Within HSE03, Zr3NbMg2C2 (P-6m2) (remark: doubtful: it includes the strain energy of another functional's geometry) is found to have an energy per atom referenced to the P3m1-ordered phase with 17% unlike pairs of -6.956 meV atom⁻¹.